Simulation summary

LiCu (space group P4/mmm, #123) by DFT (r2SCAN) (remark: doubtful: it includes the strain energy of another functional's geometry) => mixing enthalpy (reference states: Li and Cu, both in space group Fm-3m) 39.73 meV/atom